In the lab, unstrained SrS (NaCl structure, Fm-3m) shows a smallest direct gap of 4.83 eV (2 K, at X). Within GW (G0W0 from PBE), B1 SrS (under uniaxial strain of +2.4% in the [111] direction) is found to have a calculated smallest direct gap of 4.374 eV. Within PBE, fluorite-type PtGa2 (-1% (110) biaxial strain) is found to have a density of states within about 0.2 eV of the Fermi level of 0.372 states/eV per atom, a mean Fermi velocity of 10.65 10⁵ m/s and a mean in-plane stress, positive in tension of -1.206 GPa. Within PBE, rock-salt ZrN (space group Fm-3m) (-3% biaxial strain in the (001) plane) is found to have a resistivity times mean free path, ρλ (in the basal plane) of 6.273 10⁻¹⁶ Ω m², a resistivity times mean free path, ρλ (along c) of 6.881 10⁻¹⁶ Ω m², an energy relative to the unstrained cell of 46.19 meV/atom and a mean in-plane stress, positive in tension of -21.71 GPa. TaAl (space group P4/mmm) was studied in PBEsol, where its volume equals 16.4 Å³/atom. Within PBEsol, ScAlN2 (space group R3m) (under uniaxial strain of +1% in the [1-100] direction) is found to have a longitudinal speed of sound in a polycrystal of 8.460 km/s, a transverse speed of sound in a polycrystal of 4.128 km/s and an elastic Debye temperature of 596.8 K. Within LAK, NaS4I (space group I41/amd) is found to have a volume of 30.4 Å³/atom. Within PBEsol, alpha-Ta2C (space group P-3m1) (at 9 GPa) (remark: without LO-TO splitting) is found to have a top optical phonon of 691 cm-1. Ru2IrNi (space group P-6m2) was studied in PBEsol, where its volume equals 12.9 Å³/atom. Ga (space group Cmce) (under uniaxial strain of -1% in the [100] direction) was studied in PET-OMAD-S (machine-learned potential), where its energy relative to the unstrained cell equals 0.259 meV/atom and its uniaxial stress, positive in tension equals -0.425 GPa. TlYTe2 (space group R-3m) was studied in PBE0, where its calculated smallest direct gap equals 2.421 eV. Within PBE, B1 TiC (under uniaxial strain of -0.5% in the [111] direction) is found to have a resistivity times mean free path, ρλ (in the basal plane) of 24.35 10⁻¹⁶ Ω m², a resistivity times mean free path, ρλ (along c) of 21.82 10⁻¹⁶ Ω m², an energy relative to the unstrained cell of 0.342 meV/atom and a uniaxial stress, positive in tension of -2.001 GPa. Within PBEsol, BaAu2 (space group P6/mmm) (-1% (10-10) biaxial strain) is found to have a calculated band gap of 0.00 eV. Within PET-MAD-S 1.6 (machine-learned potential), Ba2MgWS6 (space group Fm-3m) is found to have a lowest optical phonon at the zone centre (negative if imaginary) of -52.80 cm⁻¹. Within PBEsol, TiRuPtSi2 (space group I-4m2) (same cell size and shape as ZrRuPtSi2) is found to have a density of states within about 0.2 eV of the Fermi level of 0.541 states/eV per atom, a Drude plasma energy (mean over directions) of 4.260 eV, a Drude plasma energy (in the basal plane) of 3.735 eV, a Drude plasma energy (along c) of 5.153 eV, a resistivity times mean free path, ρλ (mean over directions) of 12.56 10⁻¹⁶ Ω m² and a resistivity times mean free path, ρλ (in the basal plane) of 15.56 10⁻¹⁶ Ω m². Within PBEsol, Cr2B (space group I4/mcm) is found to have an energy of formation of -0.42 eV/atom. B4 MgSe was studied in PET-OMAD-S (machine-learned potential), where its elastic constant C44 equals 10.35 GPa, its Poisson's ratio (Hill average) equals 0.393, its longitudinal speed of sound in a polycrystal equals 4.409 km/s, its transverse speed of sound in a polycrystal equals 1.852 km/s and its elastic Debye temperature equals 210.1 K.